- Zr6PtZn in Pm-3: SevenNet-0 (machine-learned potential) (remark: without LO-TO splitting) highest zone-center phonon 159 cm⁻¹